Calculated properties

[transition-state theory on r2SCAN+rVV10] Si(100)-(2×1) surface with every surface dimer terminated by one F per atom, etch step (*Si)2SiF2 → the surface without it + SiF2(g) (SiF2 leaving; once the site has reacted with 1 F2), 1.18 nm² surface cell (remark: this method missed its lab check on barriers; the products lie above the transition state; the saddle may be that of another motion): lg(k/s⁻¹) for passage over the barrier at 25 °C = -34.3, lg(k/s⁻¹) for passage over the barrier at 250 °C = -13.0, lg(k/s⁻¹) for passage over the barrier at 600 °C = -1.6
[PBEsol on r2SCAN geometries] amorphous Si3N4 with one added Bi atom, charge +2, Fermi level at the gap centre, ⟨lowest-energy site⟩ averaged over the simulation cells (remark: not checked against measurements; a learned potential made the glass; the guest binds to a flaw of the glass in some cells): dissolution energy relative to bulk Bi = 3.76 eV, incorporation energy relative to an isolated Bi atom = 0.86 eV
[RPBE//rev-vdW-DF2] SiH3/NiSi(010) (Ni/Si-terminated, axis convention b < a < c) (remark: the same calculation in rev-vdW-DF2 missed its lab check; a pose with a barely broken bond is lower; some starts fell apart, so it may be short-lived): energy of formation from SiH4(g) and H2(g) = -0.40 eV
[RPBE] Mo at the (21-31) twin boundary in hcp Ru, one solute atom per 0.93 nm² (remark: only its sign in r2SCAN was checked against measurements): ΔW_sep per solute atom (Rice-Wang), solute at the most stable site of either fracture surface, negative for embrittlement = -0.06 eV
[r2SCAN+rVV10] pseudomorphic Ni film on Pd(100): biaxial coherency strain relative to the film's own unstrained face-centered cubic (100) plane (positive in tension) = 12.2 %, epitaxial strain relative to bcc (100) at the same volume per atom (positive = tensile) = 0.0 %
[optB88-vdW//r2SCAN+rVV10] bare Cu(111) surface, reaction Hf(NMe2)4 → Hf(NMe2)3* + NMe2* (Hf(NMe2)4 = tetrakis(dimethylamido)hafnium) at a full inhibitor layer of 1-hexyne (bound by BuCCH → C6H9* + ½ H2; 6.1 per nm²), less one molecule per cell,, 1.48 nm² supercell (remark: not checked against measurements; a surface atom is drawn up, over an unknown barrier; from a constrained structure, not a true saddle; its electronic state is in doubt; the inhibitors move aside, over an unknown barrier): transition-state energy referenced to the reactants at infinite separation = 3.10 eV, reaction barrier from the adsorbed state = 4.19 eV
[r²SCAN] InGaZnO4 (P2/m), interstitial F, Ga and Zn ordered in rows, charge -1, Cs symmetry, local vibrational mode: the 2nd highest of 3, mostly of atoms other than the defect's F: modal KE fraction (O neighbour, 2.36 Å from defect F) = 0.42, modal KE fraction (O neighbour, 2.35 Å from defect F) = 0.36, proportion of the vibrational mode's kinetic energy localised on the fluorine of the defect = 0.07
[r²SCAN] 4H-SiC (P63mc), Na on Si's site, on the 2a site with 4 C neighbours at a mean 1.88 Å: Bader charge on Na for defect charge state q = 0 = 0.78 e, Bader charge on Na for defect charge state q = -1 = 0.78 e, Bader charge on Na for defect charge state q = -2 = 0.78 e, Bader charge on Na for defect charge state q = -3 = 0.78 e